{"compound": "Fe2BiNbO6", "space_group": "R3, No. 146", "method": "mBJ", "remark": "doubtful", "hole eff. mass (directional harmonic avg.) [m_0]": 5.865}